Simulation summary

AuMn3Ta2 (No. 194) | r2SCAN | lattice constant a 4.816 Å | lattice constant c 8.313 Å | density 14.39 g/cm³ | mean distance to the nearest neighbour 2.472 Å | mean distance from Au to its 12 nearest neighbours 2.707 Å
(100) SnLaMg surface (No. 129), 13.8 Å film | PBEsol | work function 3.5 eV